DFT results

An O atom (bonded to 1 In and 2 Ga; 2.63 Å from the defect) at an O vacancy holding one H (charge -1; as H on metal; the missing O was bonded to 1 Ga and 2 Zn; nearest metals Zn at 1.6 Å, Zn at 1.9 Å, Ga at 2.0 Å, Zn at 2.9 Å and Ga at 3.3 Å) in amorphous 1:1:2 indium-gallium-zinc oxide was studied in LAK on r2SCAN geometries (remark: such values missed their lab check; a learned potential made the glass; it may ionize in a larger cell; metals trap two of the electrons, and in HSE06 such forms are almost never as stable as charge +1), where its ¹⁷O C_Q equals 4.69 MHz.
Within RPBE//r2SCAN+rVV10, the reaction HF(g) → HF(surface, split or whole) on rearranged form of amorphous Si3N4 with NH2 and NH, after adsorbing 5.2 HF per nm² (1.16 nm² cell) (remark: not checked against measurements; a rebuilt layer, which a real surface needn't reach; its edge-sharing tetrahedra may be unusually reactive; one patch of a glass that a learned potential made) is found to have a mean differential reaction energy over the range from zero to this coverage of -1.64 eV and an average ΔE of reaction over the coverage range from 3.4 per nm² to the present coverage of -1.57 eV.